{"compound": "InPd6Cr", "space_group": "P4/mmm", "system": "+0.5% [100] uniaxial strain", "method": "CHGNet 0.3.0 (machine-learned potential)", "E(ε) − E(0) [meV per atom]": 0.050, "tension-positive uniaxial stress [GPa]": 0.224}
{"compound": "α-AgGaO2", "space_group": "R-3m", "system": "+1.6% uniaxial strain along [0001], other dimensions held", "method": "WC", "E(ε) − E(0) [meV per atom]": 3.972, "tension-positive uniaxial stress [GPa]": 6.486}
{"compound": "C9H9NO2", "space_group": "P-1", "system": "(001) in-plane biaxial strain of -2.4%", "method": "rVV10", "E(ε) − E(0) [meV per atom]": 0.947, "average in-plane stress (tensile positive) [GPa]": -0.775}
{"compound": "Bi4Cu2Mg2Ba3", "space_group": "P-3m1", "system": "(0001) in-plane biaxial strain of -2%", "method": "vdW-DF2", "E(ε) − E(0) [meV per atom]": 6.985, "average in-plane stress (tensile positive) [GPa]": -1.572}